| Formula | Space group | Case | Functional | Remark | Atomic spin population (Voronoi partitioning) [electrons] |
|---|---|---|---|---|---|
| HfO2 | Pca21 | N on O's site next to interstitial H, charge -1, spin 1/2, on the O site with 3 Hf at a mean 2.10 Å, about C1 symmetry, nucleus: Hf with 7 O at 2.07 to 2.39 Å, 3.21 Å from the atom with the most spin | PBEsol on HSE06 geometries | this charge is never the stable one; the electron may be partly the host's own | 0.194 |
| zinc-blende SiC | - | substitutional Mg impurity at the Si site, 3C polytype, charge +1, spin 3/2, about Td symmetry, nucleus: C with 4 Si at 1.88 to 1.89 Å, 5.97 Å from the atom with the most spin, mean of 12 alike | r²SCAN on HSE06 geometries | - | 0.013 |